We ran rev-vdW-DF2 on AlH–N(CH3)3 bond cleavage in adsorbed AlH(N(CH3)3), leaving AlH* and N(CH3)3*, on the Al/Ru-terminated (110) surface of RuAl (remark: this method missed its lab check) and found that its activation barrier from the adsorbed reactant is 1.07 eV.
When a β-Ga2O3(100) slab in vacuum (6 cation layers, bulk space group C2/m) (p(2×1), bare surfaces, 1 Sc_Ga per 35 Å² cell in the top cation layer, hkl on a = 12.2, b = 3.0, c = 5.8 Å) is calculated with r2SCAN+rVV10 (remark: this method missed its lab check), the segregation energy from the film's middle (negative if favorable) is -0.231 eV per Sc.
We ran HSE06 (relaxed in HSE06) on interstitial H in amorphous InGaZnO4 of low density (5.24 g/cm³) (168-atom sample no. 2, Fermi level at the conduction band minimum, against ½H2) (remark: a learned potential made the glass; the activation energy is too high, to judge by measurements) and found that its lowest formation energy plus long-range migration barrier (charge +1) is 0.38 eV.
When the dissociation step *CCN → *CN + *C on the (111) facet of NiSi terminated by both Ni and Si is calculated with rev-vdW-DF2 (remark: not checked against measurements; the surface itself rearranges), the reaction energy (each species adsorbed separately) is 0.60 eV.
When gaseous FeS (name: iron monosulfide) is calculated with binary-encounter-Bethe (BEB) theory on Hartree-Fock orbitals with an ωB97M-V threshold (remark: not checked against measurements), the peak total electron-impact ionization cross section is 8.32 Å² and the electron energy at the peak of the ionization cross section is 56 eV.
When the reaction Rh(C2H4)2(acac)* → Rh(CH3C(O)CHC(CH2)O)(C2H4)2* + H* on Rh(211) precovered with 5.6 Al per nm² (1.78 nm² cell, acac: acetylacetonate) is calculated with r2SCAN+rVV10//rev-vdW-DF2 (remark: the same calculation in rev-vdW-DF2 missed its lab check on clean surfaces' barriers; it may split as it lands; the slab's lower magnetic state isn't used), the activation barrier from the adsorbed reactant is 0.18 eV.
We ran r2SCAN+rVV10//rev-vdW-DF2 on the reaction SiCl3OH* → SiCl3* + OH* on Si-terminated Mo3Si(110) precovered with 11.8 O per nm² (1.35 nm² cell) (remark: the same calculation in rev-vdW-DF2 missed its lab check on clean surfaces' barriers; the layer has a lower arrangement that the search missed; the surface itself rearranges; only an estimate, as no saddle converged) and found that its energy of the transition state relative to the gas-phase reactant is 0.91 eV and its energy of the transition state less that on the clean surface, both relative to the gas is 1.12 eV.
We ran r2SCAN+rVV10//rev-vdW-DF2 on the elementary step MoO2Br2* → MoOBr2* + O* on Si-covered Mo(321) with 5.4 preadsorbed Si atoms per nm² (A = 1.11 nm²) (remark: the same calculation in rev-vdW-DF2 missed its lab check on clean surfaces' barriers) and found that its energy of the transition state relative to the gas-phase reactant is -4.11 eV and its energy of the transition state less that on the clean surface, both relative to the gas is 2.86 eV.
We ran r2SCAN with semicore states on a Zn atom (bonded to 4 O at 1.92 to 2.06 Å) in amorphous In-Ga-Zn oxide (In:Ga:Zn = 1:3:6) (defect-free, quenched sample 5) (remark: such values missed their lab check; a learned potential made the glass; the sign means little, as η is near 1) and found that its quadrupole coupling C_Q of ⁶⁷Zn is 14.8 MHz.
When a surface In atom (bonded to 5 O, and to Cl of the adsorbate; 0.9 Å below the adsorbate-free surface's top heavy atom; one of 2 alike) beside reacted TiCl4 (split into Cl3Ti (on In and O) and Cl (on In)) on clean In2O3(111) (bixbyite, space group Ia-3) (at a coverage of 0.56/nm²) is calculated with PBEsol ΔSCF on r2SCAN+rVV10 geometries (remark: its lab check passed, but had no case like this; its calibration, in a metal, may not carry over; other products may be lower), the core-level In 3d5/2 binding energy (from the vacuum level of the adsorbate-free surface, calibrated to one measured line) is 449.59 eV.
When H at an interstitial site complexed with a substitutional F impurity at the O site in low quartz (SiO2) (net spin moment: 0 μB for charge +2, 1 μB for charge +1, metastable defect configuration for charge +1) is calculated with r2SCAN + one-dimensional multiphonon theory with HSE06 coupling (remark: one charge is never the lowest (negative U); the pair isn't bound at some charges; the carrier changes its orbital on the way; one vibration describes it poorly; from an extrapolated curve; near or past the s-wave limit, so it only shows fast capture; such values missed their lab check badly, and real capture can be far faster), the direct multiphonon capture cross-section at 300 K (electron capture at charge +2) is 1e-12 cm².
We ran optB88-vdW//rev-vdW-DF2 on dissociation of adsorbed CH3OH into adsorbed CH3 and OH on Ru(0001) with 1.9 cyclopentadienyl (Cp) per nm² already adsorbed (A = 1.59 nm²) (remark: not checked against measurements) and found that its reaction energy (each species adsorbed separately) is -0.80 eV.
We ran r2SCAN+rVV10 on a surface Si atom (bonded to H and 3 N; 0.3 Å below the adsorbate-free surface's top heavy atom) beside reacted SiH2(NEt2)2 (split into C8H21N2Si (on N and Si) and H (on Si)) on bare β-Si3N4 (0001) surface (at a coverage of 0.67/nm²) (remark: the surface is metastable, as it has a lower form; other products may be lower) and found that its bond length Si-H is 1.46 Å, its shortest bond length Si-N is 1.71 Å and its longest bond length Si-N is 1.77 Å.
When an N atom (bonded to 1 Ta at 1.97 Å and 2 Hf at 2.02 to 2.08 Å; 0.2 Å from the defect's centre; 1.9 Å into the monoclinic HfO2(001) from the electrode's outer plane) at an O vacancy (2.0 Å into the monoclinic HfO2(001) from the electrode's outer plane) in a stack of (001)-oriented monoclinic HfO2 between (001)-oriented TaN electrodes is calculated with r2SCAN ΔSCF (remark: atoms' shifts narrowly missed their lab check; one small model of the interface; the stack has a lower, rebuilt form; atoms move off their sites), the core-level N 1s binding energy (from the Fermi level, calibrated to one measured line) is 396.62 eV and the core-level N 1s binding-energy shift (relative to the mean line inside the electrode without the defect) is -1.09 eV.
We ran r2SCAN+rVV10 with PBEsol's Born charges and ε∞ on CaTiO3 (perovskite, 8 f.u. cell, 1 Zn in place of Ca) (zero stress, Pm, pseudocubic a ≤ b ≤ c, monodomain, 0 K, clamped) (remark: this method missed its lab check; the perovskite cell's tilts and polarity may come from its cation order; the cell is polar, so this may be a frozen ferroelectric's response; r2SCAN+rVV10 overestimates undoped CaTiO3's permittivity) and found that its permittivity between fields of ±1 MV/cm (along a) is 118, its polarization induced by 1 MV/cm (along a, in the stiffer sense) is 7.74 μC/cm², its energy density stored at 1 MV/cm (along a, in the stiffer sense) is 3.54 J/cm³, its polarization induced by 1 MV/cm (along a, in the softer sense) is 12.95 μC/cm² and its energy density stored at 1 MV/cm (along a, in the softer sense) is 6.77 J/cm³.
We ran BEEF-vdW on rescaled rev-vdW-DF2 geometries on B adsorbed on Co/Si-terminated CoSi2(110) (1.2 B/nm², most stable site) (remark: the same calculation in rev-vdW-DF2 missed its lab check on pure metals) and found that its adsorption energy (B taken from gaseous BH3 minus 3/2 H2, negative if exothermic) is -0.07 eV.
We ran DD-PBE0 on HSE06 geometries on a Ga-site vacancy complexed with a substitutional Be impurity at the Ga site in wurtzite GaN (charge -2, spin 1, about C1 symmetry, nucleus: Ga with 4 N at 1.92 to 1.97 Å, 1.92 Å from the atom with the most spin) and found that its net spin on the atom (in its Voronoi cell) is -0.004 electrons.
When a Pt atom (bonded to 7 C) of intact adsorbed Pt(MeCp)Me3 on pristine Co(0001) (at a coverage of 1.19/nm²) is calculated with PBEsol ΔSCF on r2SCAN+rVV10 geometries (remark: its lab check passed, but had no case like this; its calibration, in a metal, may not carry over; at best metastable, as a reacted form is lower; a charge-transfer final state, so the main line may lie higher; less sure for a transition metal in a compound), the core-level Pt 4f7/2 binding energy (from the Fermi level, calibrated to one measured line) is 73.09 eV.
We ran r2SCAN on r2SCAN+rVV10 geometries on a Hf atom (bonded to 4 N, and to 2 N of the surface) of intact adsorbed Hf(NMe2)4 on bare AlN(10-10) surface (at a coverage of 0.59/nm²) (remark: partly dissociated, with a bond stretched by over 18%) and found that its Bader charge of Hf (ground state) is 2.42 e, its Bader charge of Hf (with the core hole, counting its charge) is 2.36 e and its adsorbate's gain of Bader electrons with the core hole (which overstates the charge transfer) is 0.45.
We ran r2SCAN+rVV10 on a short-circuited Au(111)/wurtzite Ga0.67Sc0.33N(0001)/Au(111) capacitor (monodomain ferroelectric 8 cation layers thick, fcc Au strained to be commensurate with it, less abundant cation ordered into zigzag chains, sharp interfaces) (remark: not checked against measurements) and found that its lower principal strain of the electrode to fit the film (positive if tensile) is -1.6 % and its higher principal strain of the electrode to fit the film (positive if tensile) is -1.6 %.
We ran HSE06 on r2SCAN+rVV10 geometries on the antipolar Pbca phase of Hf0.75Zr0.25O2 with Sc substituted on 6.25% of the cation sites and 1.56% of the O sites vacant for charge compensation (fully relaxed, single Hf23Zr7Sc2O63 SQS) (remark: not checked against measurements) and found that its energy relative to the polar Pca21 phase is -9.7 meV per formula unit.
We ran BEEF-vdW on rescaled rev-vdW-DF2 geometries on TiN(100) with one N at 2.1 Å depth replaced by Sc (off-site relaxation of Sc) (remark: the same calculation in rev-vdW-DF2 missed its lab check on pure metals; run without spin, though it may be magnetic; metastable, as a structure with a displaced host atom lies over 1 eV lower) and found that its substitution energy (Sc taken from solid Sc, N returned to gaseous NH3 minus 3/2 H2) is 9.92 eV and its segregation energy (from the like site 4.3 Å deep, negative if this site is favored) is 0.38 eV.
When the aqueous cleavage of the Ti-N bond of TiF3-NH2 (a cluster model of the oxidised surface of a nitride of Ti) by HF2⁻ (3 further explicit waters, etchant at 1 mol/L, a path on which the metal first binds the new group) is calculated with PBE0-D3(BJ)/SMD//B3LYP-D4 (remark: this method missed its lab check; includes the metal's uptake of water; the metal may hold too few waters), the Gibbs energy of the reactant complex relative to the separated reactants (25 °C) is -90.3 kJ/mol, the Gibbs energy of the first transition state relative to the separated reactants (Ti-F forms, 25 °C) is -56.5 kJ/mol, the Gibbs energy of the intermediate relative to the separated reactants (with the bond whole and a new group other than water on the metal, 25 °C) is -111.5 kJ/mol, the Gibbs energy of the second transition state relative to the separated reactants (Ti-N breaks, 25 °C) is -65.7 kJ/mol and the Gibbs energy of the product complex relative to the separated reactants (25 °C) is -139.9 kJ/mol.
We ran r2SCAN+rVV10 on polar orthorhombic (Pca21) Hf0.5Zr0.5O2 with Ce on 12.5% of the cation sites ((001) film at +2% biaxial strain, one quasi-random Hf14Zr14Ce4O64 cell, uniform polarization reversal with oxygen crossing the cation planes, through Pbcm) (remark: not checked against measurements) and found that its switching barrier is 151.4 meV per formula unit, its energy of the reversed state relative to the start, with the dopants left in place is 0.0 meV per formula unit and its spontaneous polarization (half the charge switched along c) is 73.5 μC/cm².
We ran RPBE//rev-vdW-DF2 on the reaction Ir(cod)(Cp)* → Ir(cod)* + (Cp)* on Ir(211) precovered with 7.7 NH per nm² (1.82 nm² cell, cod: 1,5-cyclooctadiene) (remark: a lower path may have been missed; DFT didn't follow the whole path) and found that its energy of the transition state relative to the gas-phase reactant is 3.42 eV.
We ran r2SCAN with semicore states on an O atom (bonded to 2 In, 1 Ga and 1 Zn at 1.98 to 2.25 Å) in amorphous In-Ga-Zn oxide (In:Ga:Zn = 4:1:1) (defect-free, quenched sample 5) (remark: such values missed their lab check; a learned potential made the glass; the sign means little, as η is near 1) and found that its quadrupole coupling C_Q of ¹⁷O is -2.45 MHz.
We ran rev-vdW-DF2//r2SCAN+rVV10 on the etch step (*Ge)2(*SiH)Ge• + SF4(g) → (*Ge)2(*SiH)GeF + SF3(g) (the dangling bond taking F from SF4) on H-covered Si0.5Ge0.5(100) surface (2×1, 1 H on each dimer atom) (in-plane cell area of 1.22 nm²) (remark: not checked against measurements; a structure isn't fully relaxed; one random arrangement of the alloy) and found that its reaction energy (from the separated reactants to the separated products) is -0.79 eV and its desorption energy of the gaseous product is 0.50 eV.
When a substitutional Ti impurity at the Mg site complexed with a substitutional B impurity at the Mg site in rocksalt MgO (charge 0, spin 3/2, about C1 symmetry, nucleus: B with 3 O at 1.51 to 1.54 Å and 3 Mg at 2.51 to 2.54 Å, part of the defect, 3.03 Å from the atom with the most spin) is calculated with HSE06 hybrid DFT (remark: a state with opposed spins is lower; the ground state is unsure), the quadrupole coupling eQVzz/h of ¹¹B is -1.47 MHz, the field-gradient asymmetry η is 0.14, the net spin on the atom (in its Voronoi cell) is 0.667 electrons, the net s spin on the atom (in its PAW sphere) is 0.132 electrons and the net p spin on the atom (in its PAW sphere) is 0.277 electrons.
When Ag segregated to the coincidence interface between Mo(110) and Si-terminated 3C-SiC(111) (substituting at the most open Mo lattice site, areal density one solute per 0.84 nm², 6:5 cell matching, rotation angle 19.5°, SiC in-plane strains of 2.3% and 0.2%) is calculated with r2SCAN meta-GGA (remark: not checked against measurements; an idealized interface, with no sites tried inside the SiC), the segregation energy from a substitutional site in bulk Mo (negative if bound) is -0.69 eV.
When a substitutional P impurity at the Si site in zircon-type ZrSiO4 (net spin moment: 1 μB for charge -2, 0 μB for charge -3, metastable defect configuration for charge -3) is calculated with DD-r2SCAN (remark: one charge is never the lowest (negative U); a lower electronic state was found; such values missed their lab check), the vertical photoionization energy (electron release from charge -3) is 2.01 eV and the vertical emission energy if radiative (hole capture at charge -3) is 5.67 eV.
When the reaction Si-C + CH3OH → Si-OCH3 + H-C of one molecule with one Si-C bond in H-free a-SiO_xC_y with 9 at.% C (cell composition Si42C10O64) (at a representative 1.92 Å Si–C bond, with the attacked Si coordinated by 2 O and 2 C, and the leaving C by 4 Si at 100°, 110° and 113° to that bond) is calculated with r2SCAN+rVV10 (remark: this method missed its lab check on reaction energies; the glass is a bond-switching model), the free energy of reaction (each gas at 1 bar, 25 °C) is 2.46 eV, the free energy of reaction (each gas at 1 bar, 400 °C) is 3.23 eV and the free energy of reaction (each gas at 1 bar, 900 °C) is 4.21 eV.
We ran RPBE//r2SCAN+rVV10 on the reaction O(surface) + Br2(g) → 2 Br(surface) + 1/2 O2(g) on anatase-phase TiO2(001) slab, bare at the start, after O → 2 Br replacement at 7.0 O sites per nm² (cell area 1.28 nm²) (remark: not checked against measurements; a rebuilt layer, which a real surface needn't reach; the starting surface has a lower form) and found that its mean reaction energy (from zero up to this coverage) is 0.96 eV.